Cd3 Mg3 Rh2 (P6̄2m) was studied in r2SCAN meta-GGA, where its 4d-projected electron count per Rh site in the occupied bands equals 9.0, its occupied Rh 4d band centre relative to EF equals -1.95 eV, its 4d-projected electron count per Cd site in the occupied bands equals 10 and its occupied Cd 4d band centre relative to EF equals -9.22 eV.
Within r2SCAN+rVV10, Ag1 Te3 (I4/mmm) is found to have an average Bader charge of Ag of 0.22 e and an average Bader charge of Te of -0.07 e.
Ag1 Ge1 S2 (Pmn2₁) was studied in r2SCAN meta-GGA, where its dNN(Ge–S) equals 2.21 angstrom and its dNN(Ag–S) equals 2.52 angstrom.
Within r2SCAN meta-GGA, As1 Sc8 Se3 Te4 (R3̄m) is found to have a 3d-projected electron count per Sc site in the occupied bands of 2.0, an occupied Sc 3d band centre relative to EF of -2.89 eV, a 4s-projected electron count per As site in the occupied bands of 1.6, an occupied As 4s band centre relative to EF of -11.85 eV, a 4p-projected electron count per As site in the occupied bands of 4.1 and an occupied As 4p band centre relative to EF of -3.73 eV.
Mg2 Sc3 Zn2 (C2/m) was studied in r2SCAN meta-GGA, where its 44 component of the elastic stiffness tensor in Voigt notation equals 41.8 GPa, its 55 component of the elastic stiffness tensor in Voigt notation equals 30.4 GPa, its 66 component of the elastic stiffness tensor in Voigt notation equals 40.9 GPa, its 15 component of the elastic stiffness tensor in Voigt notation equals -19.4 GPa, its 25 component of the elastic stiffness tensor in Voigt notation equals 8.3 GPa and its 35 component of the elastic stiffness tensor in Voigt notation equals 8.5 GPa.
Within HSE06 hybrid DFT, C16H15N (P21) is found to have a theoretical band gap Eg of 3.38 eV.
Within r2SCAN+rVV10, C₈H₆Br₂Cl₂CuN₄ (P2₁/c) is found to have a ΔE_hull of 286 meV/atom, a cohesive energy (E_coh) of 4.61 eV per atom and a mass density of 2.48 g/cm³.
Within r2SCAN meta-GGA, Au1 Ba1 Ge2 In1 (I4mm) is found to have a volume-normalized absorption cross section of a small nanosphere in water (400–700 nm) of 19 μm²/μm³ and a volume-normalized absorption cross section of a small nanosphere in water (700–1350 nm) of 5.1 μm²/μm³.
As1 N1 Zr2 (P6₃/mmc) was studied in r2SCAN meta-GGA, where its average interband ε₂ between 800 and 2500 nm equals 38.
Within r2SCAN meta-GGA, Ag1 Ca2 Mg1 N1 (P4/mmm) is found to have a dNN(Mg–N) of 2.12 angstrom, a dNN(Ca–N) of 2.46 angstrom and a dNN(Ca–Ag) of 3.24 angstrom.
Sr2MnScSe5 (Cmc21) was studied in r2SCAN+rVV10, where its Sc NQCC (absolute value) equals 5.44 MHz and its highest-frequency Sc NQR line equals 1.06 MHz.
Within r2SCAN+rVV10, C₁₄H₈Cl₂O₂ (P2/c) is found to have a shear modulus of elasticity of 5.7 GPa, a Young's modulus of 14.9 GPa, a Poisson's ratio ν of 0.31, a mass density of 1.65 g/cm³, a bulk modulus of 11.9 GPa and an elastic anisotropy index Aᵁ of 1.1.